1. GaRu4Sc5 (P4/mmm, tetragonal): DFT (r2SCAN) (remark: doubtful) density of states within about 0.2 eV of the Fermi energy 0.592 states/eV per atom
2. V3PtN (Pm-3m): hybrid DFT (HSE06) lowest ω_opt(Γ) (< 0 if imaginary) 149.0 cm^-1
3. Cu2FeGa3 (P4/mmm, tetragonal): PET-OMat-S (machine-learned potential) Voigt–Reuss–Hill shear modulus 35.43 GPa, Young's modulus E in the Hill approximation 96.67 GPa, stiffness matrix element C11 149.9 GPa, stiffness matrix element C12 110.1 GPa, stiffness matrix element C13 102.7 GPa, stiffness matrix element C33 139.2 GPa
4. GaInPSb (R3m, rhombohedral), -3% axial strain in the [11-20] direction: DFT-PBEsol computed band gap E_g 0.00 eV